Crystal; Space group; Case; Method; Remark; Result
wurtzite ZnO; P63mc; Na on Zn's site next to a vacancy of O, charge 0, spin 1/2, about Cs symmetry, nucleus: Zn with 3 O at 1.93 to 1.94 Å, with the most spin, mean of 2 alike; HSE; this charge is never the stable one; "⁶⁷Zn electric quadrupole coupling e²qQ/h 39.8 MHz; EFG asymmetry (V_xx − V_yy)/V_zz 0.10; ∫(ρ↑ − ρ↓) dV over the atom's Voronoi cell 0.192 electrons; local s-channel spin population (PAW-sphere projection) 0.025 electrons; atomic p spin population ρ_p (PAW sphere) 0.032 electrons; d-projected spin magnetization within the atom's PAW sphere 0.007 electrons"
α-GaN; -; As replacing N next to As replacing N, net spin moment: 1 μB for charge +1, 0 μB for charge 0; DD-r2SCAN; such values missed their lab check; "vertical emission energy for radiative electron capture at charge state +1 1.61 eV; vertical defect-to-conduction-band transition energy, initial charge 0 2.80 eV; vertical emission energy for radiative capture of a hole by the defect in charge state 0 0.89 eV; vertical hole photoionization energy of the defect in charge state +1 2.08 eV"
fluorinated bixbyite In₂O₃(111) (3.4 bridging F nm⁻²); -; recoil ejection of F from the surface, velocity given to the outermost F atom at 50° from the outward normal, random unshadowed azimuth, F-In bonds to the surface: 2, 1.78 nm² cell, T = 0 K; r²SCAN; not checked against measurements; energy cost of removing a neutral fluorine atom with all atomic positions fixed 5.19 eV
reaction Ru(cod)(CO)3* → Ru(CO)3* + cod* on Ru(0001) precovered with 10.1 H per nm²; -; 1.59 nm² cell, cod: 1,5-cyclooctadiene; rev-vdW-DF2; "this method missed its lab check on clean surfaces' barriers; a bond is so stretched that an adsorbate may be little more than its pieces; a ligand is bound by another atom than usual; the search may have missed a lower arrangement of the layer; only an estimate, as no saddle converged"; forward activation barrier from the adsorbed reactant 2.61 eV
NbI₅ + SiH₂Cl₂ → Nb(SiHCl₂)I₄ + HI (silylation, gas phase); -; -; ωB97X-D3(BJ); -; "Nb–I bond distance (reacting bond, first reactant) 2.60 Å; Mayer bond order of the first reactant's reacting niobium–iodine bond 1.27; atomic charge of Nb in the first reactant from Hirshfeld population analysis 0.46 e; H–Si bond length (reacting bond, second reactant) 1.47 Å; H–Si Mayer bond order in the second reactant (reacting bond) 0.94"
MoCl₄* + Si* → MoCl₃* + SiCl* on Si-terminated Mo₃Si(110) with a Si precoverage of 8.9 per nm²; -; 1.35 nm² of surface per periodic cell; harmonic transition-state theory on optB88-vdW//rev-vdW-DF2; "the same calculation in rev-vdW-DF2 missed its lab check on clean surfaces' barriers; may be too fast, as any rise to the separated fragments isn't counted"; "log10 of the forward rate constant in s⁻¹ at 200 °C, per site at unit coverages 7.3; log10 of the forward rate constant in s⁻¹ at 300 °C, per site at unit coverages 8.3; log10 of the forward rate constant in s⁻¹ at 400 °C, per site at unit coverages 9.0"
RhSi; Pnma, #62; Pt diffusion via vacancies, Rh-substitutional, in a pair with V_Rh, axes chosen so that c > a > b; r²SCAN; not checked against measurements; solute–vacancy binding energy (positive = attractive) 0.18 eV
rutile SnO2; P42/mnm; Ir on Sn's site, charge +1, spin 1, about D2h symmetry, nucleus: Sn with 6 O at 2.05 to 2.15 Å, 3.73 Å from the atom with the most spin, mean of 4 alike; DD-PBE0 on HSE06 geometries; -; ∫(ρ↑ − ρ↓) dV over the atom's Voronoi cell 0.002 electrons
bare InAs(001)-β2(2×4); -; "reaction GaCl3(g) → GaCl2* + Cl* (dissociative adsorption; GaCl2 goes to the As atom and Cl to the In atom) at a threefold atom at the trench's edge and the dimer atom that it bears (bare In and bare As), cell cross-section 2.96 nm² parallel to the surface"; r2SCAN+rVV10; -; "ZPE(TS) − ZPE(adsorbed state) -0.01 eV; ZPE correction to the transition state energy, referenced to the separated reactants 0.01 eV; zero-point energy correction to the adsorption energy before reaction 0.02 eV; zero-point energy correction to the reaction energy from the separated reactants to the product 0.01 eV"
alpha-quartz SiO₂; -; Hf replacing Si next to Zr replacing Si, charge -1, spin 1/2, about C1 symmetry, nucleus: O with 1 Hf at 1.92 Å and 1 Zr at 1.98 Å, 1.98 Å from the atom with the most spin; r2SCAN on HSE06 geometries; a lower, rearranged state exists; ∫(ρ↑ − ρ↓) dV over the atom's Voronoi cell 0.082 electrons
protonolysis reaction Ti(CH₃)Cl₃ + (CH₃)₃CNH₂ → Ti((CH₃)₃CNH)Cl₃ + CH₄ in the gas phase; -; -; transition-state theory with Eckart tunneling on ωB97M-V//ωB97X-D3(BJ); this method missed its lab check on rates; "decadic logarithm of the fraction of reactive collisions in the infinite-pressure limit at 100 °C -15.7; decadic logarithm of the fraction of reactive collisions in the infinite-pressure limit at 200 °C -14.0; decadic logarithm of the fraction of reactive collisions in the infinite-pressure limit at 300 °C -12.7; decadic logarithm of the fraction of reactive collisions in the infinite-pressure limit at 400 °C -11.8"
rhombohedral AlLaO₃; R-3c, #167; N replacing O next to a La vacancy, minimum-energy configuration at every charge state; DD-r2SCAN; "rough, as the host's stress is far from linear; its two charges lie on unlike sites or axes; not checked against measurements"; "pressure dependence of the (+1/-3) level above E_V, d(E_T − E_V)/dP 0 meV/GPa; shift per unit pressure of the (+1/-3) trap depth measured from the conduction band edge, E_C − E_T -8 meV/GPa"
WC; P-6m2; WC-type structure, in shear on (10-10) along [0001], other stresses relaxed; GGA-PBEsol; -; "true shear stress at a shear strain of 1.4% 4.49 GPa; true shear stress at a shear strain of 3.5% 11.1 GPa; true shear stress at a shear strain of 7% 21.5 GPa; true shear stress at a shear strain of 10.5% 30.1 GPa; true shear stress at a shear strain of 12.2% 33.0 GPa; true shear stress at a shear strain of 14% 34.6 GPa"
Al₂Cu; I4/mcm, #140; pair of substitutional ruthenium (replacing copper) and interstitial nitrogen atoms, θ-phase, 96 lattice sites per supercell, pair distance 5.71 Å, sharing no host neighbours, N sitting next to 4 Al atoms; RPBE on rescaled r2SCAN geometries; "not checked against measurements; may not be converged with the k-mesh"; E_bind (> 0 attractive, < 0 repulsive) 0.017 eV
amorphous Ga-Zn-O with Ga:Zn = 1:1; -; Zn atom (bonded to 4 O at 1.90 to 2.06 Å) (the higher in coupling of 2 such), defect-free, melt-quenched sample 3; r²SCAN; "such values missed their lab check; a learned potential made the glass"; "⁶⁷Zn NQCC (C_Q) 24.9 MHz; electric-field-gradient (EFG) asymmetry η 0.34"
interstitial oxygen near the SiO₂-on-Si₀.₅Ge₀.₅(001) interface, Si₀.₅Ge₀.₅ strained to Si; -; 1.7 Å into the Si₀.₅Ge₀.₅ from interface 1, 2 Si neighbours at charge 0, 3 Si at charge -2; HISS; "one site in one model; its depth differs with its charge; the same calculation in HSE06 missed its lab check"; defect effective U parameter centered on charge state -1 -4.19 eV
first TS of the aqueous Sn(OH)₃-OSn(OH)₃ + H₂SO₄ reaction (Sn-O bond breaking, cluster model of SnO₂); -; "3 further explicit waters, etchant at 1 mol/L, its parts already together, a path on which the metal first binds the new group; at this point: Sn-O forms"; ωB97M-V/SMD//B3LYP-D4; -; Wiberg bond order of the Sn–O bond being formed 0.07
amorphous Ga-Zn-O with Ga:Zn = 5:1; -; "O atom (neighbours Ga at 1.85 Å (which has 5 O), Ga at 1.87 Å (4 O), Ga at 2.02 Å (5 O); 1.45 Å from the defect) at an O vacancy (charge +2; the missing O was bonded to 3 Ga; nearest metals Ga at 1.8 Å, Ga at 2.0 Å, Ga at 2.4 Å, Ga at 3.2 Å and Ga at 3.2 Å)"; r2SCAN ΔSCF; "not checked against measurements; a learned potential made the glass; without the cell's charged background, about 0.2 eV higher per unit of positive charge"; O 1s core-level shift (CLS) from the mean O binding energy in the pristine film 0.20 eV
a layer of atomic F on the Al-terminated γ-TiAl(110) surface; -; indices of the four-atom cell, 10.2 F atoms/nm²; RPBE on rescaled rev-vdW-DF2 geometries; the same calculation in rev-vdW-DF2 missed its lab check on pure metals; per-F average adsorption energy relative to gaseous HF minus one-half gaseous H₂, negative if exothermic -1.43 eV
amorphous HfO₂ with a surface OH density of 6.7 nm⁻²; -; "band of the Hf-Cl stretch of Cl bonded to Hf (mixed with the antisymmetric Hf-O stretch of OH bonded to two Hf; one mode per cell) at the reacting site after the step O-H* + HfCl4 → O-HfCl3* + HCl, cell covering 1.2 square nanometres"; rev-vdW-DF2; "such values missed their lab check in r2SCAN+rVV10; one small patch, and a learned potential made the glass; the product may have lower forms; less sure, as it couples to atoms that were held"; harmonic frequency 362 1/cm
solid Zr(C11H19O4)2(NMe2)2 (C11H19O4 has SMILES CC(C)(C)OC(=O)C=C([O-])OC(C)(C)C); -; P-1 molecular solid, 4 f.u. in each primitive cell, hypothetical packing borrowed from the analogous titanium compound; r2SCAN+rVV10//rev-vdW-DF2; the same calculation in rev-vdW-DF2 missed its lab check on differences between like compounds; "electronic energy change on sublimation (no vibrational terms) 146.4 kJ mol⁻¹; sublimation enthalpy at 298 K from the static energy with a −2RT correction 141.5 kJ mol⁻¹"
zinc-blende Si₀.₅Ge₀.₅; F-43m, #216; Re replacing Si, an ordered alloy, charge 0, spin 1/2, about D2d symmetry, nucleus: Si with 4 Ge at 2.40 to 2.41 Å, 3.93 Å from the atom with the most spin, mean of 8 alike; DD-PBE0 on HSE06 geometries; the isotropic part lacks core polarization; "isotropic hyperfine interaction with the ²⁹Si nucleus -24.2 MHz; silicon-29 dipolar hyperfine coupling constant (A∥ − A_iso)/2 -2.55 MHz"
the reaction Cu(CH3NC(CH3)NCH2)* → Cu* + CH3NC(CH3)NCH2* on Cu(111); -; -; optB88-vdW//rev-vdW-DF2; this method puts whole depositions too far uphill; energy change of the surface reaction, each species adsorbed on its own 0.06 eV
CoSi₂; Fm-3m, #225; Ga solute, chemical-potential range limited by precipitation of the pure elements or by vacancies forming spontaneously, without other compounds as competing phases; r²SCAN; "not checked against measurements; a lower, disordered structure isn't counted; this route is in doubt"; "equilibrium interstitial diffusion activation energy Q in the Co-rich limit, measured from its lowest-energy site 4.52 eV; equilibrium interstitial diffusion activation energy Q in the Si-rich limit, measured from its lowest-energy site 3.90 eV"
reaction of adsorbed MoO₂F₂ with adsorbed Si to give adsorbed MoO₂F and adsorbed SiF on Mo(110) pre-covered with 10.7 Si atoms per nm²; -; 1.12 nm² of surface per periodic cell; rev-vdW-DF2; "this method missed its lab check on clean surfaces' barriers; the surface itself rearranges; an adsorbed state may be short-lived"; ΔE‡ from the separately adsorbed reactants 0.49 eV
gas-phase TS for protolytic formation of AlBrCl₂ from AlCl₃ and HBr with release of HCl; -; singlet pathway; ωB97X-D3(BJ); -; "H-Cl distance (forming bond) 1.61 Å; MBO of the forming H–Cl bond 0.40"
WF₆ adsorbate on fluorinated hexagonal La₂O₃(0001), σ(F) = 15.0 nm⁻²; -; non-dissociative adsorption, θ = 0.83 nm⁻²; r2SCAN+rVV10; "one of several forms of this termination; the surface is metastable, as it has a lower form"; "deformation energy of the substrate 0.44 eV; deformation energy of the adsorbate 1.34 eV; interaction energy of the deformed adsorbate and surface -2.54 eV; nonlocal dispersion component of E_ads -0.44 eV"
alpha-Ga₂O₃; -; Au interstitial; HSE; "a lower state may be missing; a charge may not be stable; the guest may have taken a host atom's site; this method missed its lab check on levels"; "zero-phonon line (ZPL) for electron capture at q = +3 2.34 eV; relaxation energy E_rel (electron capture, initial charge +3) 1.59 eV; average vibrational quantum for electron capture by a centre of charge +3 73 meV; lower bound on the HR factor for electron capture at charge +3 21.9; configuration-coordinate crossing-point barrier for electron capture by the +3 charge state 0.09 eV"
amorphous oxide with a metal composition of In:Ga:Zn = 1:4:1; -; Ga atom (bonded to 4 O at 1.85 to 1.88 Å), defect-free, melt-quenched sample 3; r²SCAN; "such values missed their lab check; a learned potential made the glass"; "⁷¹Ga QCC (C_Q) 13.8 MHz; electric-field-gradient (EFG) asymmetry η 0.65"
initially bare In0.5Ga0.5As(110), after adsorbing 8.2 Cl per nm²; -; reaction Cl(g) → Cl(surface), 1.46 nm² cell; RPBE//r2SCAN+rVV10; "r2SCAN+rVV10 missed its lab check on metals; a rebuilt layer, which a real surface needn't reach; the alloy is an ordered stand-in"; mean ΔE_rxn from zero up to this coverage -2.66 eV
Si–H bond-breaking reaction of Si(GeH₃)₂F–H, a cluster model for SiGe, with OH⁻(aq); -; 1 M etchant, 3 more waters treated explicitly, associative channel; ωB97M-V/SMD//B3LYP-D4; this method missed its lab check; Eyring log(k_2/M⁻¹ s⁻¹) per bond at 25 °C and infinite dilution 6.4
MgZn7Se8; F-43m; Nb on Mg's site, an ordered alloy; HSE; -; FWHM at room temperature of the luminescence from electron capture by a centre of charge +2 0.31 eV